{"formula": "clean W(110) compared with amorphous HfO2 with an OH density of 6.7 nm⁻²", "case": "initial uptake of tetrakis(dimethylamido)hafnium after the inhibitor acetylacetone (enol) (100 Pa; a full layer wherever it stays), precursor at 10 Pa", "xc": "transition-state theory on r2SCAN+rVV10 (no better than guessing on published processes)", "remark": "this method missed its lab check on sticking probabilities; first steps on ideal surfaces, not a film's selectivity; one patch of a glass that a learned potential made; the limits are for a further step that takes 1 s or no time; this approach missed its lab check on selectivity; uptake on HfO2 may be too low; uptake on W(110) may be too high", "lower limit of log10 of the uptake rate on W(110) over that on HfO2 (150 °C)": -7.4, "lower limit of log10 of the uptake rate on W(110) over that on HfO2 (250 °C)": -6.0, "lower limit of log10 of the uptake rate on W(110) over that on HfO2 (350 °C)": -5.1, "upper limit of log10 of the uptake rate on W(110) over that on HfO2 (150 °C)": -0.6, "upper limit of log10 of the uptake rate on W(110) over that on HfO2 (250 °C)": 2.2, "upper limit of log10 of the uptake rate on W(110) over that on HfO2 (350 °C)": 3.7}